The reaction Si-Si + H2 → Si-H + H-Si of one molecule with one Si-Si bond in amorphous hydrogenated silicon-rich nitride (SiN:H) with 13 atomic percent hydrogen (simulation cell Si₅₂N₅₆H₁₆) (single representative site, bond length 2.43 Å, nearest neighbors 1 H, 2 N and 1 Si for the attacked Si and 3 N and 1 Si for the leaving Si, whose other bonds lie at 91°, 98° and 145° to the breaking bond) was studied in r2SCAN+rVV10 (remark: not checked against measurements; the glass is a bond-switching model), where its energy of the molecular precursor state relative to the gas-phase molecule plus the empty glass equals -0.07 eV. The reaction B-N + HBr → B-Br + H-N of one molecule with one B-N bond in sp²-hybridized amorphous BN (attack at the B of one BN3 unit, 1.44 Å bond taken as typical, leaving N shared by 3 B at 110° and 119° to this bond) was studied in r2SCAN on r2SCAN+rVV10 geometries (remark: not checked against measurements; the glass is a bond-switching model), where its energy of the molecular precursor state relative to the gas-phase molecule plus the empty glass equals 0.90 eV. The reaction Si-H + HBr → Si-Br + H2 of one molecule with one Si-H bond in hydrogenated amorphous silicon carbonitride (SiCN:H) with 21% H (modelled as Si46N32C26H28) (at one 1.5 Å bond picked as typical, with the attacked Si bonded to H at 1.50, C at 1.78, C at 1.82 and C at 1.97 Å, and the leaving H to 1 Si) was studied in rev-vdW-DF2 on r2SCAN+rVV10 geometries (remark: not checked against measurements; the glass is a bond-switching model; this glass's gap and easiest reactions may be those of defects), where its energy of the molecular precursor state relative to the gas-phase molecule plus the empty glass equals -0.54 eV. The reaction In-O + NH3 → In-NH2 + H-O of one molecule with one In-O bond in In₂O₃ glass (one representative bond of length 2.16 Å between the attacked In (bound to 6 O) and the departing O (bound to 4 In, at 100°, 110° and 127° to the bond)) was studied in r2SCAN on r2SCAN+rVV10 geometries (remark: not checked against measurements; a learned potential made the glass; other bonds change too; the search is unsure in glasses with a metal), where its energy of the molecular precursor state relative to the gas-phase molecule plus the empty glass equals 2.44 eV. Within r2SCAN on r2SCAN+rVV10 geometries, the reaction Si-C + HCl → Si-Cl + H-C of one molecule with one Si-C bond in a-SiC:H (42 at.% H, Si₄₀C₄₄H₆₀) (attack at Si with 1 H and 3 C nearest neighbors, breaking a typical 1.95 Å bond to C, which has 4 Si neighbors and bond angles of 108°, 109° and 110° with that bond) (remark: not checked against measurements; the glass is a bond-switching model) is found to have an energy of the molecular precursor state relative to the gas-phase molecule plus the empty glass of 0.99 eV. Within rev-vdW-DF2 on r2SCAN+rVV10 geometries, the reaction Al-O + H2 → Al-H + H-O of one molecule with one Al-O bond in HfAl₂O₅ glass (attack at the Al of one AlO5 unit, 1.82 Å bond taken as typical, leaving O shared by 3 Al at 98° and 132° to this bond) (remark: not checked against measurements; a learned potential made the glass; other bonds change too; the search is unsure in glasses with a metal) is found to have an energy of the molecular precursor state relative to the gas-phase molecule plus the empty glass of 1.28 eV. Within PBE0-D3(BJ) on r2SCAN+rVV10 geometries, the reaction Si-N + H2 → Si-H + H-N of one molecule with one Si-N bond in Si₄O₅N₂ glass (for a single 1.8 Å bond selected for its low transition-state energy, attacked Si coordinated by 3 N and 1 O, leaving N by 3 Si at 88° and 129° to that bond) (remark: not checked against measurements; a learned potential made the glass) is found to have an energy of the molecular precursor state relative to the gas-phase molecule plus the empty glass of -0.15 eV. Within r2SCAN on r2SCAN+rVV10 geometries, the reaction As-As + HCl → As-Cl + H-As of one molecule with one As-As bond in As₂Se₃ glass (single 2.55 Å As–As bond, a low-TS choice, attacked As linked to 2 Se and 1 As, leaving As linked to 1 Se and 2 As at angles of 85° and 101° to the bond) (remark: not checked against measurements; a learned potential made the glass) is found to have an energy of the molecular precursor state relative to the gas-phase molecule plus the empty glass of -0.17 eV. Within rev-vdW-DF2 on r2SCAN+rVV10 geometries, the reaction Ge-Se + CH3OH → Ge-OCH3 + H-Se of one molecule with one Ge-Se bond in amorphous GeSe (at one 2.42 Å bond picked as typical, with the attacked Ge bonded to 3 Se and 1 Ge, and the leaving Se to 2 Ge at an angle of 93° to the bond) (remark: not checked against measurements; a learned potential made the glass) is found to have an energy of the molecular precursor state relative to the gas-phase molecule plus the empty glass of 1.06 eV. Within rev-vdW-DF2 on r2SCAN+rVV10 geometries, the reaction Si-O + HBr → Si-Br + H-O of one molecule with one Si-O bond in fluorosilicate glass (SiOF) with 7% F (modelled as Si36F8O68) (at one 1.62 Å bond picked as typical, with the attacked Si bonded to 4 O, and the leaving O to 2 Si at an angle of 150° to the bond) (remark: not checked against measurements; the glass is a bond-switching model) is found to have an energy of the molecular precursor state relative to the gas-phase molecule plus the empty glass of -0.07 eV. Within PBE0-D3(BJ) on r2SCAN+rVV10 geometries, the reaction Si-O + H2 → Si-H + H-O of one molecule with one Si-O bond in low-density amorphous form of SiO₂ (scission of a representative 1.62 Å bond, with 4 O around the attacked silicon and 2 Si subtending 129° at the leaving oxygen) (remark: not checked against measurements; the glass is a bond-switching model) is found to have an energy of the molecular precursor state relative to the gas-phase molecule plus the empty glass of -0.12 eV. Within r2SCAN on r2SCAN+rVV10 geometries, the reaction Na-O + H2 → Na-H + H-O of one molecule with one Na-O bond in Na₂Si₂O₅ glass (at one 2.41 Å bond picked for a low transition state, with the attacked Na bonded to 4 O, and the leaving O to 1 Si and 4 Na at angles of 76°, 89°, 112° and 137° to the bond) (remark: not checked against measurements; a learned potential made the glass; the search is unsure in glasses with a metal) is found to have an energy of the molecular precursor state relative to the gas-phase molecule plus the empty glass of 0.21 eV. Within r2SCAN on r2SCAN+rVV10 geometries, the reaction Si-C + H2S → Si-SH + H-C of one molecule with one Si-C bond in organosilicate glass (SiCOH) with 25% of its bridges as Si-CH₂-Si (Si₃₂C₁₆O₄₈H₃₂ model) (attack at the Si of one SiO2C2 unit, 1.85 Å bond picked for low saddle-point energy, leaving C attached to 2 H and 2 Si at 106°, 111° and 114° to this bond) (remark: not checked against measurements; the glass is a bond-switching model) is found to have an energy of the molecular precursor state relative to the gas-phase molecule plus the empty glass of -0.30 eV. The reaction Si-O + H2 → Si-H + H-O of one molecule with one Si-O bond in amorphous SiOₓ with x = 1.75 (modelled as Si40O70) (at one 1.63 Å bond picked as typical, with the attacked Si bonded to 3 O and 1 Si, and the leaving O to 2 Si at an angle of 144° to the bond) was studied in r2SCAN+rVV10 (remark: not checked against measurements; the glass is a bond-switching model), where its energy of the molecular precursor state relative to the gas-phase molecule plus the empty glass equals -0.14 eV. Within rev-vdW-DF2 on r2SCAN+rVV10 geometries, the reaction Al-O + HBr → Al-Br + H-O of one molecule with one Al-O bond in Al₂SiO₅ glass (single site chosen for a low-energy TS and product: bond length 1.92 Å, Al under attack bound to 5 O, departing O bound to 3 Al with angles of 124° and 127° to that bond) (remark: not checked against measurements; a learned potential made the glass; the search is unsure in glasses with a metal) is found to have an energy of the molecular precursor state relative to the gas-phase molecule plus the empty glass of -0.53 eV. The reaction Si-O + NH3 → Si-NH2 + H-O of one molecule with one Si-O bond in amorphous CaMgSi2O6 (at one 1.62 Å bond picked for a low transition state, with the attacked Si bonded to 4 O, and the leaving O to 1 Si, 2 Mg and 1 Ca at angles of 77°, 96° and 147° to the bond) was studied in r2SCAN on r2SCAN+rVV10 geometries (remark: not checked against measurements; a learned potential made the glass; other bonds change too; the search is unsure in glasses with a metal), where its energy of the molecular precursor state relative to the gas-phase molecule plus the empty glass equals -0.20 eV. The reaction W-O + NH3 → W-NH2 + H-O of one molecule with one W-O bond in WO₃ glass (typical W–O bond (1.7 Å) whose attacked W has 5 O neighbours and whose leaving O has 1 W neighbours) was studied in rev-vdW-DF2 on r2SCAN+rVV10 geometries (remark: not checked against measurements; a learned potential made the glass; its cells are open ones, with large voids; the search is unsure in glasses with a metal), where its energy of the molecular precursor state relative to the gas-phase molecule plus the empty glass equals -1.17 eV. Within rev-vdW-DF2 on r2SCAN+rVV10 geometries, the reaction Si-O + H2 → Si-H + H-O of one molecule with one Si-O bond in Hf₂Si₂O₅N₂ glass (one 1.64 Å Si–O linkage selected for low TS energy, attack at the Si center bearing 3 O and 1 N, leaving O shared by 1 Si and 2 Hf at 90° and 138° to the linkage) (remark: not checked against measurements; a learned potential made the glass; the search is unsure in glasses with a metal) is found to have an energy of the molecular precursor state relative to the gas-phase molecule plus the empty glass of 0.05 eV. The reaction Ge-Se + H2O → Ge-OH + H-Se of one molecule with one Ge-Se bond in GeSe₂ glass (scission of a representative 2.39 Å bond, with 4 Se around the attacked germanium and 2 Ge subtending 78° at the leaving selenium) was studied in rev-vdW-DF2 on r2SCAN+rVV10 geometries (remark: not checked against measurements; a learned potential made the glass), where its energy of the molecular precursor state relative to the gas-phase molecule plus the empty glass equals -0.38 eV. Within r2SCAN+rVV10, the reaction Mg-O + H2 → Mg-H + H-O of one molecule with one Mg-O bond in amorphous MgSiO3 (at one 2.01 Å bond picked for a low transition state, with the attacked Mg bonded to 4 O, and the leaving O to 1 Si and 3 Mg at angles of 88°, 91° and 122° to the bond) (remark: not checked against measurements; a learned potential made the glass; the search is unsure in glasses with a metal; includes a lasting rearrangement of the glass) is found to have an energy of the molecular precursor state relative to the gas-phase molecule plus the empty glass of 0.38 eV. Within rev-vdW-DF2 on r2SCAN+rVV10 geometries, the reaction Si-H + HBr → Si-Br + H2 of one molecule with one Si-H bond in H₁₂Si₁₀₈ model of a-Si:H with 10% H (at one representative 1.5 Å bond, attacked Si with bond lengths Si–H 1.50 Å and Si–Si 2.38, 2.39 and 2.41 Å, leaving H bonded to 1 Si) (remark: not checked against measurements; a learned potential made the glass; some cells of the glass have a lower form) is found to have an energy of the molecular precursor state relative to the gas-phase molecule plus the empty glass of 1.06 eV. Within r2SCAN on r2SCAN+rVV10 geometries, the reaction Si-CH3 + HBr → Si-Br + CH4 of one molecule with one Si-CH3 bond in porous organosilicate glass (SiCOH) with a CH3:Si ratio of 2:3 (Si₂₇C₁₈O₄₅H₅₄ model) (attack at the Si of one SiO3C1 unit, 1.84 Å bond picked for low saddle-point energy, leaving C attached to 3 H and 1 Si at 111°, 111° and 111° to this bond) (remark: not checked against measurements; the glass is a bond-switching model) is found to have an energy of the molecular precursor state relative to the gas-phase molecule plus the empty glass of -0.21 eV. Within r2SCAN+rVV10, the reaction Si-N + HBr → Si-Br + H-N of one molecule with one Si-N bond in amorphous SiBCN with 8% H (modelled as Si28B24N54C8H10) (at one 1.67 Å bond picked as typical, with the attacked Si bonded to 3 N and 1 C, and the leaving N to 3 Si at angles of 124° and 140° to the bond) (remark: not checked against measurements; the glass is a bond-switching model; other bonds change too; this glass's gap and easiest reactions may be those of defects) is found to have an energy of the molecular precursor state relative to the gas-phase molecule plus the empty glass of 6.64 eV. The reaction In-O + H2 → In-H + H-O of one molecule with one In-O bond in InGaZnO₄ glass (single typical site, bond length 2.26 Å, first shell of target In: 6 O, of leaving O: 2 Zn and 2 In, angles to the bond at O: 90°, 99°, 132°) was studied in r2SCAN+rVV10 (remark: not checked against measurements; a learned potential made the glass; the search is unsure in glasses with a metal), where its energy of the molecular precursor state relative to the gas-phase molecule plus the empty glass equals 0.86 eV. Within rev-vdW-DF2 on r2SCAN+rVV10 geometries, the reaction S-S + H2O → S-OH + H-S of one molecule with one S-S bond in GeS₂ glass (d(S–S) = 2.06 Å, site selected for a low-lying TS, attacked S (1 S + 1 Ge), leaving S (1 S + 1 Ge, at 100° to the bond)) (remark: not checked against measurements; a learned potential made the glass) is found to have an energy of the molecular precursor state relative to the gas-phase molecule plus the empty glass of -0.45 eV. The reaction Zr-O + H2S → Zr-SH + H-O of one molecule with one Zr-O bond in amorphous ZrO2 (at one 2.01 Å bond picked for a low transition state, with the attacked Zr bonded to 6 O, and the leaving O to 3 Zr at angles of 99° and 151° to the bond) was studied in r2SCAN+rVV10 (remark: not checked against measurements; a learned potential made the glass; other bonds change too; the search is unsure in glasses with a metal), where its energy of the molecular precursor state relative to the gas-phase molecule plus the empty glass equals 1.12 eV. Within rev-vdW-DF2 on r2SCAN+rVV10 geometries, the reaction Nb-O + H2S → Nb-SH + H-O of one molecule with one Nb-O bond in Nb₂O₅ glass (breaking one 3.39 Å bond, chosen for its low saddle-point energy, between an attacked Nb with 5 O ligands and a leaving O linking 2 Nb at 113° and 134° to the bond) (remark: not checked against measurements; a learned potential made the glass; other bonds change too; the search is unsure in glasses with a metal; counted from a lower form of the glass) is found to have an energy of the molecular precursor state relative to the gas-phase molecule plus the empty glass of -0.23 eV. Within r2SCAN+rVV10, the reaction Ti-O + H2 → Ti-H + H-O of one molecule with one Ti-O bond in SrTiO₃ glass (one site chosen for a low-lying TS, bond length 1.79 Å, attacked Ti neighbors: 5 O, leaving O neighbors: 1 Ti + 3 Sr, angles to the bond: 108°, 119°, 131°) (remark: not checked against measurements; a learned potential made the glass; other bonds change too; the search is unsure in glasses with a metal) is found to have an energy of the molecular precursor state relative to the gas-phase molecule plus the empty glass of 0.35 eV. Within rev-vdW-DF2 on r2SCAN+rVV10 geometries, the reaction Si-N + CH3OH → Si-OCH3 + H-N of one molecule with one Si-N bond in non-crystalline SiOCN with 11 atom % H (represented by Si₄₀O₄₀N₁₈C₁₀H₁₄) (one typical site, r(Si–N) = 1.72 Å, CN of attacked Si = 2 O + 2 N, CN of leaving N = 3 Si, θ(Si–N–Si) = 122°, 127° from the reacting bond) (remark: not checked against measurements; the glass is a bond-switching model) is found to have an energy of the molecular precursor state relative to the gas-phase molecule plus the empty glass of -0.06 eV. Within rev-vdW-DF2 on r2SCAN+rVV10 geometries, the reaction B-O + H2S → B-SH + H-O of one molecule with one B-O bond in borophosphosilicate glass (BPSG) with 3 B and 2 P atoms per 14 Si atoms (Si₂₈B₆P₄O₇₅ cell) (one bond selected for low product energy, r = 1.36 Å, CN(attacked B) = 3 O, CN(leaving O) = 1 B + 1 Si, angle at the leaving atom 149°) (remark: not checked against measurements; the glass is a bond-switching model) is found to have an energy of the molecular precursor state relative to the gas-phase molecule plus the empty glass of -0.27 eV. The reaction La-O + CH3OH → La-OCH3 + H-O of one molecule with one La-O bond in amorphous La2Si2O7 (at one 2.36 Å bond picked for a low transition state, with the attacked La bonded to 6 O, and the leaving O to 1 Si and 2 La at angles of 101° and 165° to the bond) was studied in rev-vdW-DF2 on r2SCAN+rVV10 geometries (remark: not checked against measurements; a learned potential made the glass; other bonds change too; the search is unsure in glasses with a metal), where its energy of the molecular precursor state relative to the gas-phase molecule plus the empty glass equals -0.82 eV. Within r2SCAN on r2SCAN+rVV10 geometries, the reaction Hf-O + CH3OH → Hf-OCH3 + H-O of one molecule with one Hf-O bond in HfSiO₄ glass (one typical site: 2.11 Å bond, attacked Hf with 6 O neighbors, leaving O with 1 Si and 2 Hf neighbors, angles to the bond 92° and 135°) (remark: not checked against measurements; a learned potential made the glass; the search is unsure in glasses with a metal) is found to have an energy of the molecular precursor state relative to the gas-phase molecule plus the empty glass of 0.76 eV.